Formula; Symmetry; Theory; States at the Fermi level [per eV per atom]
tetragonal CaZr₂Ir₃; P4/mmm; DFT-r2SCAN; 0.51